compound  space group  case  functional  remark  formation energy E_f [eV]  expt.
Ba2Pd6AlB  C2/m  neutral H interstitial, 30-atom cell, from the pure elements  r2SCAN meta-GGA  -  0.13  -
tetragonal Y2Ir4GaGe3  P-4m2, #115  neutral Ge-site vacancy (VGe) (4-fold site), 30-atom cell, μi = μi(pure element)  DFT (PBEsol)  -  1.47  -
AA-stacked graphite (C)  -  neutral vacancy (VC), 72-atom cell, μi = μi(pure element)  r²SCAN+rVV10  -  8.25  C (graphite, P63/mmc): vacancy formation energy = 7 eV
rhombohedral Y3AlO6  R-3, #148  neutral Y interstitial (Y_i), 40-atom cell, μi = μi(pure element)  HSE06 hybrid DFT  doubtful: it includes the strain energy of another functional's geometry  5.59  -
cubic Cr3As  Pm-3n, #223  neutral C interstitial (C_i), 32-atom cell, μi = μi(pure element)  HSE06 hybrid DFT  doubtful: it includes the strain energy of another functional's geometry  3.92  -
orthorhombic Cd2ZnS3  Pmn2_1, #31  neutral Zn-on-Cd antisite defect (ZnCd) (site 2 of 2), 24-atom cell, μi = μi(pure element)  PET-OMat-S+D3(BJ) (machine-learned potential)  -  -0.28  -
orthorhombic Cd3ZnSe3Te  Pmm2, #25  neutral Se-site vacancy (VSe) (site 1 of 3), 32-atom cell, μi = μi(pure element)  r²SCAN+rVV10  doubtful: it includes the strain energy of another functional's geometry  3.25  -
monoclinic CoPt4Ni3Si4  Pm, #6  neutral Si-site vacancy (VSi) (next to 2 Co, 4 Ni and 3 Pt), 24-atom cell, μi = μi(pure element)  r2SCAN meta-GGA  -  2.81  -